First-principles data

When Cd3SSe2 in Imm2 is calculated with PBEsol, the cell volume per atom is 27 Å3/atom. We ran PET-OMAD-S (machine-learned potential) on Hg2ZnSeTe2 in Imm2 and found that its cell volume per atom is 30 Å3/atom. We ran MS-PBEl on Nb4Ag3 in P6/mmm and found that its cell volume per atom is 18 Å3/atom. We ran MACE-MPA-0 (machine-learned potential) on Ti2Ag in I4/mmm ([100] axis strained uniaxially by +1%) and found that its cell volume per atom is 17 Å3/atom. When Mo2S2SeTe in P3m1 is calculated with r2SCAN+rVV10, the cell volume per atom is 20 Å3/atom. When Sr3STe2 in P-3m1 is calculated with LDA, the cell volume per atom is 31 Å3/atom. When Mg2Hg4Se3S3 in P1 is calculated with PBEsol, the cell volume per atom is 26 Å3/atom. We ran PET-OMat-S (machine-learned potential) on Mg6In2N in Fm-3m and found that its cell volume per atom is 20 Å3/atom.